When cobalt substituting for tin in cassiterite (tin dioxide) (charge -1, spin 2, about D2h symmetry, nucleus: Co with 6 O at 2.01 to 2.04 Å, part of the defect and with the most spin) is calculated with hybrid DFT (HSE06) (remark: transition-metal guests' couplings missed their lab check; the orbital term is left out, and may be large), the isotropic hyperfine coupling constant of ⁵⁹Co is -172 MHz and the anisotropic ⁵⁹Co hyperfine parameter b (A∥ = a + 2b) is 47.0 MHz.